Computed values

The (100) facet of tetragonal TlFe$_{2}$Se$_{2}$ (space group I4/mmm, tetragonal) (d$_{slab}$ = 7.2 Å) was studied in PBEsol+DMFT, where its largest long-lived d-shell local moment in the paramagnetic state equals 2.599 μ_B and its maximum instantaneous local moment of a d shell equals 2.796 μ_B.
Within PBEsol+DMFT, BaCrP2O7 (space group P-1) is found to have a largest long-lived d-shell local moment in the paramagnetic state of 3.926 μ_B and a maximum instantaneous local moment of a d shell of 3.969 μ_B.
A lead dopant on a niobium site ($\mathrm{Pb_{Nb}}$) (12-fold site) in tetragonal Nb$_{3}$B$_{2}$ (space group P4/mbm, tetragonal) (x_Pb = 16.7%) was studied in PBEsol+DMFT, where its largest long-lived d-shell local moment in the paramagnetic state equals 0.071 μ_B and its maximum instantaneous local moment of a d shell equals 1.703 μ_B.
Within PBEsol+DMFT, a tungsten dopant on a molybdenum site ($\mathrm{W_{Mo}}$) (site 3 of 3) in trigonal CrMo$_{7}$N$_{8}$ (space group P3m1, trigonal) (substitution level 1/14) is found to have a largest long-lived d-shell local moment in the paramagnetic state of 0.450 μ_B and a maximum instantaneous local moment of a d shell of 1.912 μ_B.
The (111) facet of cubic PtMn$_{3}$ (space group Pm$\bar{3}$m, cubic) (d$_{slab}$ = 6.2 Å) was studied in PBEsol+DMFT, where its largest long-lived d-shell local moment in the paramagnetic state equals 3.287 μ_B and its maximum instantaneous local moment of a d shell equals 3.514 μ_B.
Within PBEsol+DMFT, a copper dopant on a titanium site ($\mathrm{Cu_{Ti}}$) in Heusler AlCo$_{2}$Ti (space group Fm$\bar{3}$m, cubic) (x_Cu = 25%) is found to have a largest long-lived d-shell local moment in the paramagnetic state of 0.224 μ_B and a maximum instantaneous local moment of a d shell of 1.584 μ_B.
A cobalt dopant on a tungsten site ($\mathrm{Co_{W}}$) in monoclinic WAs$_{2}$ (space group C2/m, monoclinic) (substitution level 1/12) was studied in PBEsol+DMFT, where its largest long-lived d-shell local moment in the paramagnetic state equals 0.158 μ_B and its maximum instantaneous local moment of a d shell equals 1.383 μ_B.
rock-salt CrN was studied in PBEsol+DMFT (remark: not the ground state), where its largest long-lived d-shell local moment in the paramagnetic state equals 2.650 μ_B and its maximum instantaneous local moment of a d shell equals 2.904 μ_B.
A neutral Mn vacancy (site 1 of 5) in TiMn3 (space group P3m1) (36-atom cell) was studied in PBEsol+DMFT, where its largest long-lived d-shell local moment in the paramagnetic state equals 2.829 μ_B and its maximum instantaneous local moment of a d shell equals 3.197 μ_B.
Within PBEsol+DMFT, tetragonal MnZrGe$_{2}$ (space group P4/nmm, tetragonal) (remark: doubtful: the result may owe much to the strain of another method's geometry) is found to have a largest long-lived d-shell local moment in the paramagnetic state of 2.530 μ_B and a maximum instantaneous local moment of a d shell of 3.010 μ_B.
The (100) facet of orthorhombic Pd$_{5}$V (space group Cmmm, orthorhombic) (d$_{slab}$ = 3.8 Å) was studied in PBEsol+DMFT, where its largest long-lived d-shell local moment in the paramagnetic state equals 1.480 μ_B, its maximum instantaneous local moment of a d shell equals 2.251 μ_B and its QP mass enhancement equals 1.928.
Neutral cobalt on the hafnium site ($\mathrm{Co_{Hf}}$) in cubic Co$_{4}$FeHf (space group F$\bar{4}$3m, cubic) (periodic cell with 24 atoms) was studied in PBEsol+DMFT, where its largest long-lived d-shell local moment in the paramagnetic state equals 2.628 μ_B and its maximum instantaneous local moment of a d shell equals 2.823 μ_B.
A silver dopant on a nickel site ($\mathrm{Ag_{Ni}}$) (next to 3 Al and 9 Ni) in rhombohedral AlCuNi$_{2}$ (space group R$\bar{3}$m, rhombohedral) (x_Ag = 25%) was studied in PBEsol+DMFT, where its largest long-lived d-shell local moment in the paramagnetic state equals 0.355 μ_B and its maximum instantaneous local moment of a d shell equals 1.019 μ_B.
The (001) surface of Co2Ni3 (space group I4/mmm) (17.5 Å film) was studied in PBEsol+DMFT, where its largest long-lived d-shell local moment in the paramagnetic state equals 1.153 μ_B, its maximum instantaneous local moment of a d shell equals 1.707 μ_B and its QP mass enhancement equals 2.812.
Ti substituting for Mn (8-fold site) in MnFe5Ge3 (space group P-31m) (1 in 4) was studied in PBEsol+DMFT, where its largest long-lived d-shell local moment in the paramagnetic state equals 2.820 μ_B and its maximum instantaneous local moment of a d shell equals 3.131 μ_B.
Within PBEsol+DMFT, Mn substituting for Zn in zinc-blende ZnS (space group F-43m) (1 in 16) is found to have a largest long-lived d-shell local moment in the paramagnetic state of 4.787 μ_B and a maximum instantaneous local moment of a d shell of 4.810 μ_B.
A chromium dopant on an iron site ($\mathrm{Cr_{Fe}}$) (next to 8 Fe) in cubic Fe$_{9}$Mn$_{7}$ (space group Pm$\bar{3}$m, cubic) (substitution level 1/18) was studied in PBEsol+DMFT, where its largest long-lived d-shell local moment in the paramagnetic state equals 2.036 μ_B and its maximum instantaneous local moment of a d shell equals 2.717 μ_B.
Within PBEsol+DMFT, Sc2HfFe9 (space group R-3m) is found to have a largest long-lived d-shell local moment in the paramagnetic state of 1.037 μ_B and a maximum instantaneous local moment of a d shell of 2.012 μ_B.
Within PBEsol+DMFT, hexagonal Pt$_{3}$Fe (space group P6$_{3}$/mmc, hexagonal) is found to have a largest long-lived d-shell local moment in the paramagnetic state of 2.892 μ_B and a maximum instantaneous local moment of a d shell of 3.036 μ_B.
hexagonal FeSc$_{6}$Se$_{2}$ (space group P$\bar{6}$2m, hexagonal) was studied in PBEsol+DMFT, where its largest long-lived d-shell local moment in the paramagnetic state equals 0.327 μ_B, its maximum instantaneous local moment of a d shell equals 1.809 μ_B and its QP mass enhancement equals 1.075.
An oxygen dopant on a hydrogen site ($\mathrm{O_{H}}$) in trigonal MnLiCs$_{2}$H$_{6}$ (space group P$\bar{3}$m1, trigonal) (x_O = 16.7%) was studied in PBEsol+DMFT, where its largest long-lived d-shell local moment in the paramagnetic state equals 3.157 μ_B and its maximum instantaneous local moment of a d shell equals 3.370 μ_B.
Within PBEsol+DMFT, tetragonal Sn$_{4}$FeMn (space group I422, tetragonal) is found to have a largest long-lived d-shell local moment in the paramagnetic state of 2.374 μ_B and a maximum instantaneous local moment of a d shell of 2.837 μ_B.
tetragonal Fe$_{3}$CrTa$_{4}$ (space group P4/mmm, tetragonal) was studied in PBEsol+DMFT, where its largest long-lived d-shell local moment in the paramagnetic state equals 0.989 μ_B and its maximum instantaneous local moment of a d shell equals 1.899 μ_B.
Within PBEsol+DMFT, NbIr2Cu (space group I4/mmm) is found to have a largest long-lived d-shell local moment in the paramagnetic state of 0.051 μ_B and a maximum instantaneous local moment of a d shell of 1.679 μ_B.